[PBEsol on rescaled r²SCAN geometries] Cu (Fm-3m), freestanding (111) thin film (t = 0.62 nm), slab of 3 atomic layers, ordered O adlayer (9 atoms/nm²) on the top surface, 300 K, transport along [1-21] (remark: not checked against measurements; functionals differ widely on its moments): conductivity normalised by its bulk value at the same constant τ = 0.371